According to r2SCAN, an N vacancy–O complex in the interface region of SiO2 on Si3N4 (distance from interface 1 into the amorphous Si3N4: 1.8 Å) (remark: one site in one model; a metastable level in HSE06; the same calculation in HSE06 missed its lab check) has an Et − Ev (+1/0), a-Si3N4 of 1.83 eV and an Et − Ev (0/-1), a-Si3N4 of 1.80 eV.